Simulation summary

compound	symmetry	case	functional	remark	highest Γ-point phonon frequency [cm⁻¹]
columbium	Fddd	at p = 3 GPa	GFN1-xTB (tight binding)	without LO-TO splitting	167